DFT results

Q: What does MS-B86bl give for Al substituting for Ge in Ti3Ge (I4/mmm) (1 in 9) (remark: doubtful: it includes the strain energy of another functional's geometry)?
A: The substitution energy is 0.65 eV.

Q: What does DFT (r2SCAN) give for NbIr2Cu (I4/mmm, no. 139)?
A: The lattice parameter along the a axis is 3.982 Å, the c-axis lattice parameter is 7.294 Å, the density is 15.53 g cm⁻³, the average nearest-neighbor distance is 2.700 Å and the minimum interatomic distance is 2.700 Å.

Task: estimate the DFT (r2SCAN) result for substitutional In on the Sc site (InSc) (site 1 of 2) in Sc3SiS2 (C2/m, no. 12) (1 in 15).
Answer: lattice parameter along the a axis 6.475 Å, unit-cell edge length b 11.46 Å, c-axis lattice parameter 3.773 Å, mean distance between the dopant and its 6 nearest neighbours 2.745 Å and per-atom volume change ΔV/V0 1.654 %

Q: What does hybrid DFT (HSE06) give for the (10-10) surface of Cd3S2Te (P63mc) (7.4 Å film)?
A: The average nearest-neighbor distance is 2.537 Å, the extent of the slab's atomic coordinates along the surface normal is 5.733 Å and the minimum interatomic distance is 2.416 Å.